{"compound": "AlGaO3", "space_group": "R3m", "system": "ε_biax = +0.8% in the (11-20) plane", "method": "TASK", "CBM effective mass [m_e]": 0.35}
{"compound": "ZnHgPI", "space_group": "Pmm2", "method": "mBJ", "CBM effective mass [m_e]": 0.24}
{"compound": "Zn2MgO3", "space_group": "Cmc21", "method": "PBE", "CBM effective mass [m_e]": 0.23}
{"compound": "ordered Mg0.2Zn0.8S", "space_group": "R3m", "method": "r2SCAN+D3(BJ)", "CBM effective mass [m_e]": 0.21}
{"compound": "ordered Ge0.75Si0.25O2", "space_group": "C2", "system": "(010)-plane biaxial strain: +1.6%, cell clamped out of plane", "method": "r2SCAN", "CBM effective mass [m_e]": 0.52}
{"compound": "ordered GeS0.5Se0.5", "space_group": "R-3m", "method": "optB88-vdW", "remark": "doubtful: the gap is so narrow that the bands may be inverted", "CBM effective mass [m_e]": 0.11}
{"compound": "lanthanum ferrite", "space_group": "R3m", "method": "PBE", "remark": "doubtful", "CBM effective mass [m_e]": 4.24}
{"compound": "alpha-Ga4GeO8", "space_group": "C2/m", "system": "+6.75% shear strain between [010] and [001]", "method": "LDA", "CBM effective mass [m_e]": 0.26}
{"compound": "ordered Mg2Ge0.5Si0.5O4", "space_group": "P3m1", "system": "+0.8% uniaxial strain parallel to [0001]", "method": "WC", "CBM effective mass [m_e]": 0.41}
{"compound": "MgBi2TiO6", "space_group": "R3", "system": "+0.8% biaxial strain in the (0001) plane", "method": "LDA", "CBM effective mass [m_e]": 0.89}
{"compound": "scandium aluminate", "space_group": "Cm", "system": "-2.4% uniaxial strain parallel to [100]", "method": "PBEsol", "remark": "doubtful", "CBM effective mass [m_e]": 1.64}
{"compound": "ordered Ga0.5Al1.5O3", "space_group": "Cm", "system": "-0.8% uniaxial strain parallel to [001]", "method": "PBE", "CBM effective mass [m_e]": 0.35}
{"compound": "In3Se2S", "space_group": "Cm", "system": "ε_biax = -1% in the (100) plane", "method": "PBE+D3(BJ)", "CBM effective mass [m_e]": 0.09}
{"compound": "tetragonal zircon BiVO4", "space_group": "I41/amd", "system": "-1.2% uniaxial strain along [110]", "method": "GLLB-SC", "CBM effective mass [m_e]": 1.53}
{"compound": "ordered GeSe0.5Te0.5", "space_group": "R-3m", "method": "PBE", "remark": "doubtful: the gap is so narrow that the bands may be inverted", "CBM effective mass [m_e]": 0.11}
{"compound": "Sn2CO6", "space_group": "C222", "method": "PBE", "CBM effective mass [m_e]": 0.41}
{"compound": "Cs2LiBiBr6", "space_group": "Fm-3m", "system": "-1% uniaxial strain along [111]", "method": "PBE+D3", "remark": "doubtful", "CBM effective mass [m_e]": 0.49}
{"compound": "ordered Mg0.5Zn0.5Cl2", "space_group": "C2/m", "system": "ε_biax = -0.8% in the (100) plane", "method": "PBEsol+D3", "CBM effective mass [m_e]": 0.41}
{"compound": "ZrSi3O8", "space_group": "Fmm2", "system": "-3% uniaxial strain parallel to [001]", "method": "PBE", "CBM effective mass [m_e]": 0.69}
{"compound": "Zr2GeSiO8", "space_group": "C2/m", "method": "LAK", "CBM effective mass [m_e]": 0.48}
{"compound": "mercury titanate", "space_group": "R-3c", "system": "+2% uniaxial strain parallel to [1-100]", "method": "PBE", "CBM effective mass [m_e]": 0.44}
{"compound": "ordered AlAs0.875Sb0.125", "space_group": "Pm", "system": "+2.4% uniaxial strain parallel to [010]", "method": "TPSS", "CBM effective mass [m_e]": 0.31}
{"compound": "ordered In0.2Al0.8N", "space_group": "R-3m", "system": "ε_biax = -0.75% in the (0001) plane", "method": "PBEsol", "CBM effective mass [m_e]": 0.50}
{"compound": "ordered Ga0.5Al0.5P0.25As0.75", "space_group": "P-4m2", "system": "ε_biax = +0.5% in the (001) plane", "method": "optB88-vdW", "CBM effective mass [m_e]": 0.10}
{"compound": "SnHfSr2O6", "space_group": "I4/m", "method": "PBE", "CBM effective mass [m_e]": 0.40}
{"compound": "ordered Hf0.75Zr0.25O2", "space_group": "Pmm2", "system": "(100)-plane biaxial strain: +1.6%, cell clamped out of plane", "method": "PBE", "CBM effective mass [m_e]": 1.06}
{"compound": "Zn5MgO6", "space_group": "R3", "system": "(0001)-plane biaxial strain: +2%, cell clamped out of plane", "method": "PBE", "CBM effective mass [m_e]": 0.19}
{"compound": "ordered PbZr0.5Ti0.5O3", "space_group": "Pmm2", "system": "ε_biax = -1% in the (001) plane", "method": "r2SCAN", "remark": "doubtful", "CBM effective mass [m_e]": 1.17}
{"compound": "YGaO3", "space_group": "R-3c", "method": "PBE", "CBM effective mass [m_e]": 0.50}
{"compound": "yttrium tantalate", "space_group": "P-4m2", "method": "PBEsol", "remark": "doubtful", "CBM effective mass [m_e]": 0.65}
{"compound": "CrWO6", "space_group": "P21/m", "system": "ε_biax = +1% in the (001) plane", "method": "rev-vdW-DF2", "CBM effective mass [m_e]": 1.27}
{"compound": "Ge2SbScTe5", "space_group": "P3m1", "system": "+1% uniaxial strain parallel to [1-100]", "method": "GLLB-SC", "CBM effective mass [m_e]": 0.20}